1. bare AlN(10-10), surface N atom (bonded to 3 Al, and to Al of the adsorbate; level with the adsorbate-free surface's top heavy atom) beside intact adsorbed AlEt3, coverage 1.08 per nm²: r2SCAN ΔSCF on r2SCAN+rVV10 geometries (remark: its lab check passed, but had no case like this; partly dissociated, with a bond stretched by over 18%; at best metastable, as a reacted form is lower) N 1s binding energy (referenced to the vacuum level of the adsorbate-free surface, calibrated to one measured line) 401.13 eV, ΔEB(N 1s) relative to the substrate line 0.02 eV, initial-state contribution to the N 1s core-level shift relative to the substrate peak -0.10 eV, screening component of the substrate-referenced nitrogen 1s binding-energy shift 0.12 eV
2. anatase TiO₂(001) hydroxylated to 4.7 terminal OH groups/nm², N atom (in C11H24N3Zr; bonded to H, 2 C and Zr) of reacted ZrCp(NMe2)3 (turned into C11H24N3Zr (with H from the slab, on O)), 0.78 nm⁻² coverage: HSE06 ΔSCF on r2SCAN+rVV10 geometries (remark: its lab check passed, but had no case like this; the real surface's full reconstruction is left out; other products may be lower) N 1s binding energy (referenced to the vacuum level of the adsorbate-free surface, calibrated to one measured line) 405.17 eV
3. clean β-Si₃N₄(0001) surface, N atom (bonded to C and W, and to Si of the surface) of intact adsorbed W(NtBu)2(NMe2)2, 0.67 nm⁻² coverage: PBEsol ΔSCF on r2SCAN+rVV10 geometries (remark: its lab check passed, but had no case like this; the surface is metastable, as it has a lower form; partly dissociated, with a bond stretched by over 18%; less sure, as electrons probably drifted into a level that the hole pulls down) N 1s binding energy (referenced to the vacuum level of the adsorbate-free surface, calibrated to one measured line) 402.98 eV, ΔEB(N 1s) relative to the substrate line 0.17 eV
4. am-HfO₂ with a surface OH concentration of 6.7 per nm², N atom (in C8H24N4Ta; bonded to 2 C and Ta, and to Hf of the surface) of the adsorbed product of the step O-H* + Ta(NMe2)5 → O-Ta(NMe2)4* + HNMe2, 0.84 nm⁻² coverage: r2SCAN ΔSCF on r2SCAN+rVV10 geometries (remark: its lab check passed, but had no case like this; one small patch, and a learned potential made the glass; the product may have lower forms) N 1s binding energy (referenced to the vacuum level of the adsorbate-free surface, calibrated to one measured line) 402.85 eV